HSE06 gives ordered In0.4Sc0.6N in C2/m, monoclinic an In-site bond length averaged over the 6 nearest neighbours of 2.306 angstrom.